DFT results

r²SCAN predicts that the (120) surface of Sc5MgCu4 [P4/m] has a WF of 3.32 eV.
r²SCAN+U gives α-copper nitrate(010) a γ_surf of 0.10 J/m2.
r²SCAN predicts that AgRu(SO4)2 [C2/m] has a formation energy per atom of -1.16 eV atom⁻¹.
HSE06 predicts that In2SeS [P6_3mc] has a calculated band gap of 1.43 eV.
r²SCAN gives the (110) surface of anti-Ruddlesden-Popper Sr4P2O [I4/mmm] a γ_surf of 0.64 J/m2.
r²SCAN gives Ag8CdAl6TcF32(221) [P-1] a γ_surf of 0.38 J/m2.
r²SCAN gives Hf4MoC5 [I4/m] a total magnetic moment per atom of 0.00 μ_B/atom.
r²SCAN gives K2NiF4-type Sr2ZrO4 a density ρ of 5.07 g/cm³, a formation energy with respect to competing phases of 34 meV/atom and a crystal binding energy relative to isolated atoms of 6.33 eV atom⁻¹.
r²SCAN gives the (001) surface of Zr-Pd compound ZrPd2 [I4/mmm] a γ_surf of 1.71 J/m2.
r²SCAN+rVV10 predicts that GdAs23Te12Se24 [Cm] has a formation energy per atom of -0.16 eV atom⁻¹.
r²SCAN predicts that Ba2LuSi2O2Se4F3 [P4/mmm] has a cell volume per atom of 24.9 Å^3/atom.
r²SCAN+rVV10 gives the (101) surface of Hf2ReN5 [Pnnm] (remark: a learned potential puts a cut that couldn't be used 0.25 J/m² lower) an ionisation potential from a semi-local functional of 6.30 eV and an electron affinity at the semilocal level of 4.18 eV.
r²SCAN+rVV10 predicts that Zr2S (zirconium sulfide) [P4/nmm] (remark: the magnetic order is undecided) has a maximum local moment m_max of 0.24 μB, a volume magnetization μ_0M of 0.00 T, a magnitude of the spin polarisation P at the Fermi energy of 0.00 % and a lowest energy among non-FM spin configurations, referenced to FM of -3 meV per magnetic atom.
r²SCAN gives LuMg2SbO6 [R-3] a cell volume per atom of 12.2 Å^3/atom.
r²SCAN predicts that the hydrogen interstitial (H_i) in MgGa2SnN4 (magnesium gallium tin nitride) [I-4] has an excess volume of the cell with one added H atom over the pristine cell of 8.7 Å^3 and a change in total magnetic moment of the cell on adding one H atom of 0.00 μB.
r²SCAN gives Ti4NiGa10Ge [I4/mmm] a density ρ of 7.09 g/cm³, a formation energy with respect to competing phases of 62 meV/atom, a crystal binding energy relative to isolated atoms of 3.85 eV atom⁻¹ and a density of states at the Fermi energy of 0.31 per eV per atom.
r²SCAN+rVV10 predicts that the (310) surface of Na5In2Ga3O10 (sodium indium gallium oxide) [I-4] has a γ_surf of 1.31 J/m2.
r²SCAN predicts that the (100) surface of Li-Sc-Cu-Al compound LiScCuAl [F-43m] has a γ_surf of 1.55 J/m2.
r²SCAN gives CuInZrSeS2 [Cmcm] a cell volume per atom of 22.3 Å^3/atom.
r²SCAN+U+rVV10 gives Ni3Mo4O15 [P-1] a total magnetic moment per atom of 0.00 μ_B/atom.
r²SCAN predicts that GdSn22TaO48 (gadolinium tin tantalum oxide) [Cmm2] has a shear modulus of 96 GPa and an E-modulus of 248 GPa.
r²SCAN+rVV10 predicts that LiGdHg2Cd12S16 [Cm] has a cell volume per atom of 25.1 Å^3/atom.
r²SCAN predicts that Hf8B4O3 [R-3m] has a density ρ of 12.19 g/cm³, a formation energy with respect to competing phases of 106 meV/atom, a crystal binding energy relative to isolated atoms of 7.09 eV atom⁻¹ and a density of states at the Fermi energy of 0.28 per eV per atom.
the study of adsorption in the RPA (on RPBE's orbitals and structures) gives the (111) surface of Rh7Sn [Fm-3m] an E_top − E_other for CO (RPA, most favorable other site) of -0.20 eV.